{"formula": "Mg3YTe4", "sg": "Cmmm", "xc": "DFT-LDA", "density of states within about 0.2 eV of the Fermi level [states/eV per atom]": 0.361}
{"formula": "FeNi2Te4", "sg": "C2/m, monoclinic", "xc": "DFT (PBEsol)", "net magnetic moment [μB/atom]": 0.05}
{"formula": "ZrMnGe", "sg": "P-62m, hexagonal", "xc": "DFT (PBEsol)", "formation energy [eV/atom]": -0.62}
{"formula": "Nb7Ir", "sg": "R-3m, rhombohedral", "xc": "HSEsol", "density of states within about 0.4 eV of the Fermi level [states/eV per atom]": 0.679}
{"formula": "Ag3GeF7", "sg": "R3m", "case": "on the lattice of Ag3TiF7", "xc": "r2SCANh", "calculated band gap [eV]": 2.19}
{"formula": "Co2Ag3Al3", "sg": "P4/mmm, tetragonal", "case": "external pressure of 10 GPa", "xc": "DFT-LDA", "calculated band gap [eV]": 0.00}
{"formula": "MgMnCoPt", "sg": "F-43m, cubic", "xc": "DFT (PBEsol)", "remark": "doubtful", "density of states within about 0.4 eV of the Fermi level [states/eV per atom]": 0.744, "spin polarisation near the Fermi level [%]": 26.41}
{"formula": "Zr4NO", "sg": "I41md, tetragonal", "xc": "MACE-MPA-0 (machine-learned potential)", "remark": "without LO-TO splitting", "highest zone-center phonon frequency [cm-1]": 470}
{"formula": "BaFe4O7", "sg": "P63/m", "case": "+2.25% uniaxial strain along [1-100], other dimensions held", "xc": "hybrid DFT (HSE06)", "remark": "not the ground state", "calculated band gap [eV]": 2.52}
{"formula": "V5Tl", "sg": "Cmmm, orthorhombic", "xc": "r2SCAN+SOC", "volume [Å³/atom]": 14.6}
{"formula": "Co2Au2In3Sn", "sg": "Pmm2, orthorhombic", "xc": "DFT (PBEsol)", "net magnetic moment [μB/atom]": 0.22}
{"formula": "MgV2ZrO6", "sg": "R3, rhombohedral", "case": "↑↓↑↓ spin stacking of (10-10) planes", "xc": "TASK", "largest spin moment on one atom [μB]": 1.934}
{"formula": "BeOsSi", "sg": "I4mm", "xc": "mBJ", "mean electron effective mass [m_e]": 0.55}
{"formula": "WNi7", "sg": "I4/mmm, tetragonal", "xc": "EAM (force field)", "volume [Å³/atom]": 11.3}
{"formula": "USn3", "sg": "P4/mmm", "xc": "TM", "density of states within about 0.4 eV of the Fermi level [states/eV per atom]": 1.073, "largest spin moment on one atom [μB]": 2.118}
{"formula": "Hf2SnS4Te2", "sg": "P3m1, trigonal", "case": "(0001) in-plane biaxial strain of -2.4%, no out-of-plane cell relaxation", "xc": "r2SCAN-L", "calculated band gap [eV]": 0.00}
{"formula": "TiWCoAl6", "sg": "P2, monoclinic", "xc": "PET-OMat-S (machine-learned potential)", "volume [Å³/atom]": 15.0}
{"formula": "Na6SnS4", "sg": "P63mc, hexagonal", "xc": "DFT (PBEsol)", "remark": "doubtful", "hole mass (harmonic mean over directions) [m_e]": 1.503}
{"formula": "MgCu7S5Se3", "sg": "P3m1, trigonal", "xc": "PET-MAD-S 1.6 (machine-learned potential)", "volume [Å³/atom]": 18.9}
{"formula": "Cu7PtAu", "sg": "Imm2, orthorhombic", "case": "+1.6% (100) biaxial strain", "xc": "DFT (PBEsol)", "volume [Å³/atom]": 12.7}
{"formula": "ZrCl2", "sg": "Fmm2", "xc": "r2SCANh+SOC", "calculated band gap [eV]": 1.42}
{"formula": "ordered Sn0.5Ge0.1Si0.4", "sg": "Cm, monoclinic", "xc": "DFT (r2SCAN)", "remark": "doubtful: the gap is so narrow that the bands may be crossed or inverted", "calculated smallest direct gap [eV]": 0.314}
{"formula": "CdSnCu2O4", "sg": "Pmm2, orthorhombic", "xc": "DFT (r2SCAN)", "density [g/cm³]": 5.801, "mean distance to the nearest neighbour [Å]": 2.004, "lattice constant a [Å]": 5.448, "lattice constant b [Å]": 5.562, "lattice constant c [Å]": 3.988, "mean distance from the Cu site to its 4 nearest neighbours [Å]": 1.936}
{"formula": "Zn7Al3", "sg": "C2/m, monoclinic", "xc": "PET-OMat-S (machine-learned potential)", "lowest optical phonon at the zone centre (negative if imaginary) [cm⁻¹]": 61.37}